Crystal, Symmetry, Theory, Average surface energy of the equilibrium crystal shape from slabs relaxed with a machine-learned potential rather than DFT [J m-2], "Area fraction of the dominant facet family in the Wulff shape (MLIP-relaxed slabs, no DFT relaxation) [%]", Flatness of the Wulff polyhedron based on surface slabs relaxed only with a machine-learned force field, Elongation of the Wulff polyhedron based on surface slabs relaxed by a machine-learned force field instead of DFT, "Wulff particle sphericity Ψ (surface slabs relaxed by a machine-learning force field, not DFT)"
K2Ca4AuSnSb2, I4/mmm, "a learned potential, on slabs that it relaxed and DFT didn't", 0.40, 45, 2.48, 1, 0.80
Cs8LaIr7O24, R-3m, "a learned potential, on slabs that it relaxed and DFT didn't", 0.53, 58, 1, 2.06, 0.87
KTa3InSb4, P6/mmm, "a learned potential, on slabs that it relaxed and DFT didn't", 0.44, 67, 4.74, 1, 0.64
FeAlO3, C2/m, "a learned potential, on slabs that it relaxed and DFT didn't", 1.09, 44, 1.55, 1.26, 0.82
BaCuAu, P6_3/mmc, "a learned potential, on slabs that it relaxed and DFT didn't", 0.74, 85, 1.1, 1, 0.92
HgZnSn2P4, I-4, "a learned potential, on slabs that it relaxed and DFT didn't", 0.90, 17, 1, 1.09, 0.97
Ba4GeO6, R-3c, "a learned potential, on slabs that it relaxed and DFT didn't", 0.65, 51, 1, 1.5, 0.92
Ni7Te, I4/m, "a learned potential, on slabs that it relaxed and DFT didn't", 1.52, 49, 1, 1.38, 0.92